DFT results

| Crystal | Symmetry | System | Method | Remark | Result |
|---|---|---|---|---|---|
| Sr$_{2}$PtH$_{4}$ (strontium platinum hydride) | I4/mmm | - | HSE06 hybrid DFT | - | mean atomic volume 14.8 Å³ per atom |
| Na$_{2}$ZrSeO$_{6}$ | R$\bar{3}$ | -2% biaxial strain in the (0001) plane | HSE06 hybrid DFT | - | unit-cell parameter a 5.264 Å; lattice constant c 13.39 Å; ρ$_{calc}$ 4.840 g cm⁻³; mean NN distance 1.909 Å; d$_{min}$(Zr–first shell) 2.051 Å; d$_{max}$ from Zr to its first coordination shell 2.051 Å |
| LaInGa | P63/mmc | on the lattice of LaHgGa | HSE06 hybrid DFT | - | calculated band gap 0.00 eV |
| LaAuO$_{2}$ (lanthanum gold oxide) | Pnnm | +1% biaxial strain in the (010) plane | HSE06 hybrid DFT | - | mean atomic volume 17.3 Å³ per atom |
| intermetallic MnFePtNi$_{9}$ | P4mm | - | SevenNet-l3i5 (machine-learned potential) | - | E$_{form}$ -0.08 eV/atom |
| intermetallic FeIrZn$_{4}$ | C2/m | - | PET-OMat-S (machine-learned potential) | - | Hill-averaged shear modulus G$_{H}$ 51.47 GPa; isotropic Young's modulus in the Voigt–Reuss–Hill (VRH) scheme 137.1 GPa; highest zone-center phonon frequency of the computed cell 240.7 1/cm; VRH Poisson's ratio 0.332; longitudinal sound velocity v$_{l}$ (polycrystalline) 4.474 km s⁻¹; polycrystalline shear wave velocity 2.244 km s⁻¹ |
| Nb$_{4}$Si$_{4}$BiSb$_{3}$ | I4mm | - | TM | doubtful: it includes the strain energy of another functional's geometry | E$_{form}$ -0.53 eV/atom |
| MgPb$_{4}$SSe$_{4}$ | I4/m | +0.5% biaxial strain in the (001) plane | DFT-LDA | doubtful: the k-points may have missed a band edge, or a crossing of bands | calculated direct band gap 0.919 eV |